Crystal & Symmetry & System & Method & Remark & Result \\
\hline
C17H15CdNO6 & C2/c & self-trapped electron & r2SCAN+rVV10 & the carrier may be free & trapping energy 0.28 eV; level below conduction band 0.57 eV; distortion energy 0.29 eV \\
InAl$_{2}$Sb$_{3}$ (indium aluminum antimonide) & Cc, monoclinic & small electron polaron & r2SCAN+rVV10 & no self-trapped carrier was found & trapping energy 0.00 eV \\
SnZn$_{2}$SiAs$_{4}$ & I$\bar{4}$, tetragonal & small electron polaron & DFT-r2SCAN & no self-trapped carrier was found & trapping energy 0.00 eV \\
AgCd2InS4 & I-42m & self-trapped electron & r2SCAN+rVV10 & no self-trapped carrier was found & trapping energy 0.00 eV \\
ottemannite ditin trisulfide & Pnma, orthorhombic & small hole polaron & r2SCAN+rVV10 & no self-trapped carrier was found & trapping energy 0.00 eV \\
antiperovskite K$_{3}$OI & - & small hole polaron & r2SCAN+rVV10 & - & trapping energy 0.29 eV; level above valence band 0.90 eV; distortion energy 0.61 eV \\
C12H12CdCl2N2O2 & P-1 & self-trapped electron & r2SCAN+rVV10 & the carrier may be free & trapping energy 0.17 eV \\
P2Te2O9 & Cc & self-trapped hole & DFT-r2SCAN & - & trapping energy 0.86 eV; level above valence band 2.11 eV; distortion energy 1.25 eV; hopping barrier 0.39 eV \\
HfAs8O18 & C2/c & self-trapped electron & DFT-r2SCAN & - & trapping energy 1.23 eV; level below conduction band 3.48 eV; distortion energy 2.25 eV; hopping barrier 0.94 eV \\
InAg$_{2}$BS$_{4}$ & I$\bar{4}$, tetragonal & small electron polaron & DFT-r2SCAN & no self-trapped carrier was found & trapping energy 0.00 eV \\
calcium silicon nitride & Pbca, orthorhombic & small electron polaron & DFT-r2SCAN & - & trapping energy 0.20 eV; level below conduction band 0.96 eV; distortion energy 0.76 eV \\
LiScO2 & I41/amd & self-trapped hole & DFT-r2SCAN & - & trapping energy 0.43 eV; level above valence band 1.51 eV; distortion energy 1.08 eV; hopping barrier 0.06 eV \\
Tl3BS3 & P21/m & self-trapped electron & DFT-r2SCAN & no self-trapped carrier was found & trapping energy 0.00 eV \\
CdAg$_{2}$SiSe$_{3}$S & Cm, monoclinic & small electron polaron & r2SCAN+rVV10 & no self-trapped carrier was found & trapping energy 0.00 eV \\
yttrium aluminium monoclinic & P2$_{1}$/c, monoclinic & small hole polaron & DFT-r2SCAN & - & trapping energy 0.97 eV; level above valence band 2.47 eV; distortion energy 1.50 eV; hopping barrier 0.52 eV \\
ZnBa$_{2}$Ge$_{2}$O$_{7}$ & P$\bar{4}$2$_{1}$m, tetragonal & small electron polaron & DFT-r2SCAN & - & trapping energy 0.11 eV; level below conduction band 2.21 eV; distortion energy 2.10 eV \\